Computed values

L12 Ni3Ge (Pm-3m) was studied in DFT-r2SCAN, where its Raman efficiency dS/dΩ of the most intense line equals 0 ×10⁻⁹ per cm per sr and its total Raman scattering efficiency S equals 0 ×10⁻⁹ per cm per sr. ordered K2.5Na0.5S2O6Cl (#128) was studied in DFT-r2SCAN, where its nearest-neighbour S–O distance equals 1.46 angstrom, its nearest-neighbour Na–O distance equals 2.33 angstrom, its nearest-neighbour Na–Cl distance equals 2.72 angstrom, its nearest-neighbour K–O distance equals 2.84 angstrom and its nearest-neighbour K–Cl distance equals 3.06 angstrom.